Simulation summary

4-layer stack of H-MoTe2 in AbA CaC AcA CaC stacking, stacking listed bottom to top, anions in uppercase by LDA (remark: not checked against measurements) => valence band maximum relative to the vacuum above -4.975 eV, conduction band minimum relative to the vacuum above -4.227 eV
the gas-phase dissociative electron attachment e⁻ + SiCl(OMe)3 → SiCl(OMe)2 + OCH3⁻ by r2SCAN-D4//ωB97X-D3(BJ) (remark: not checked against measurements) => thermochemical threshold energy at 0 K 3.49 eV
octafluorocyclobutane adsorbed on Si(100)-(2×1), with one Cl on each dimer atom, molecular adsorption, coverage 0.85 nm⁻² by ωB97M-V//r2SCAN+rVV10 (remark: not checked against measurements) => adsorption energy (negative if bound) -0.25 eV
H2 adsorbed on the Si-terminated TiSi(210) surface (b < c < a) by rev-vdW-DF2 (remark: this method missed its lab check on binding energies) => harmonic free energy of adsorption at 10 Pa (200 °C) 0.62 eV, harmonic free energy of adsorption at 10 Pa (300 °C) 0.81 eV, harmonic free energy of adsorption at 10 Pa (400 °C) 1.01 eV
the fifth transition state in the aqueous cleavage of the Si-N bond of SiF3-NHSiH3 (a cluster model of silicon nitride) by NH2O⁻, 3 further explicit waters, etchant at 1 mol/L, associative path; at this point: H transfer by B3LYP-D4/C-PCM => Si-N distance (bond to the leaving group) 1.884 Å, magnitude of the imaginary frequency 1086 cm-1
fcc Cu(111)/Rh(111) bimetal junction with fcc Rh, lowest-energy of 3 small configurations, bottom to top, 13:12 surface-cell matching, strain up to 1.1%, close-packed rows rotated 16° between crystals, ~25% of atoms randomly swapped between the two interface planes by r2SCAN (remark: the mixing is imposed, and needn't be stable) => net Bader charge per area of the lower Cu 2.4 e/nm², net Bader charge per area of the upper Rh -2.4 e/nm²
monoclinic zirconium dioxide [P21/c, No. 14], Mg(Zr)-V(O), energetically preferred configuration in each charge state by HSE06 (remark: not checked against measurements) => relaxation volume (charge -2, Fermi level at the valence band top) -0.7 Å³, relaxation volume (charge -2, Fermi level at the conduction band bottom) 0.5 Å³, slope of the formation energy with tensile biaxial strain in the (001) plane (charge -2, Fermi level at the valence band top) -90 meV/%, slope of the formation energy with tensile strain under uniaxial stress along [100] (charge -2, Fermi level at the valence band top) -77 meV/%
gaseous Ir(acac)2, name: bis(acetylacetonato)iridium by binary-encounter-Bethe (BEB) theory on Hartree-Fock orbitals with an ωB97M-V threshold (remark: not checked against measurements; Hartree-Fock's electronic state may differ from DFT's) => total electron-impact ionization cross section at 8 eV 0.214 Å², total electron-impact ionization cross section at 10 eV 0.957 Å², total electron-impact ionization cross section at 12 eV 2.34 Å², total electron-impact ionization cross section at 15 eV 4.81 Å², total electron-impact ionization cross section at 20 eV 11.2 Å², total electron-impact ionization cross section at 30 eV 21.7 Å²
polar o-phase (Pca21) HfO2 (011) film with 8 layers of metal ions and vacuum on both sides, polar c axis, F⁻ adsorption on the positive face and H⁺ adsorption on the negative face, 1 of each per 37 Å² surface cell by one-shot HSE06 on r2SCAN+rVV10 orbitals and geometries (remark: not checked against measurements; rough, as the bare film leaves this phase) => energy change from the bare film (per pair of charges put on the faces, taking up HF, negative if favorable) -1.478 eV
SiO2 on Si(001) (model 2), Si dangling bond (backed by three Si, a centre of the Pb family) near the interface, 1.2 Å into the Si from interface 2, total charge 0, reaction: Si-H + HF → Si-F + H2 by RPBE + transition-state theory with a kT/h prefactor (remark: one path at one site in one model; the products have a lower arrangement; not checked against measurements) => log10 of the zero-point-corrected reverse rate per second (at 125 °C) -8.9, log10 of the zero-point-corrected reverse rate per second (at 400 °C) 0.2
H⁺ release from aqueous [VO(C6H5O2)(OH)(H2O)2]⁺ with elimination of H2O to form dissolved [VO(C6H5O2)(OH)2], ligand, in any protonation state: catecholate by PBE0-D3(BJ)/SMD//B3LYP-D4 with no outer waters and a literature proton hydration energy (remark: the same calculation in ωB97M-V/SMD missed its lab check; the method's mean absolute error on like measurements is 4.1 log units) => pKa at 25 °C -6.4
bond scission in SiCl3CH3* yielding SiCl2CH3* + Cl* on hexagonal MoSi2(10-11) terminated by Si atoms by rev-vdW-DF2 (remark: not checked against measurements) => reaction energy (each species adsorbed separately) -0.68 eV
solid Cu4(C3H5O2)3(O2CCF3) (C3H5O2 has SMILES CCC(=O)[O-]), molecular crystal, P-1, Z = 2 (primitive cell), ordered model of the disordered structure by PBE0-D4//rev-vdW-DF2 (remark: the same calculation in rev-vdW-DF2 missed its lab check on differences between like compounds) => static sublimation energy (no vibrations) 183.0 kJ/mol, sublimation enthalpy at 298 K (estimated as the static energy minus 2RT) 178.1 kJ/mol, D4 dispersion part of the static sublimation energy 183.0 kJ/mol
lone molybdenum atom on a free-standing one-layer 1T-PtS2 membrane with two S vacancies, one in each face and as near each other as possible by r2SCAN+rVV10 (remark: not checked against measurements; the empty opening is metastable; assumes that the spin changes freely; leaving the opening costs more; a lower state that displaces an atom of the sheet isn't counted) => barrier to pass through the sheet from its deepest site 1.30 eV
α-quartz silica, N(i) center, charge 0, spin 1/2, about C1 symmetry, nucleus: Si with 3 O at 1.60 Å and 1 N at 1.74 Å, 2.56 Å from the atom with the most spin by HSE06 (remark: the isotropic part lacks core polarization) => principal ²⁹Si hyperfine value (smallest in size) 19.3 MHz, principal ²⁹Si hyperfine value (middle in size) 20.8 MHz, principal ²⁹Si hyperfine value (largest in size) 22.3 MHz
substitutional F at the O site in amorphous InGaZnO4, O site originally coordinated by Ga (1.82 Å), Zn (2.01 Å) and In (2.11 Å), EF at the CBM, referenced to ½F2 and ½O2 by HSE06 (remark: a learned potential made the glass; not checked against measurements; one site in one model; the ion has left its site, so it's more like an interstitial near a neutral vacancy) => formation energy (charge -1) 0.09 eV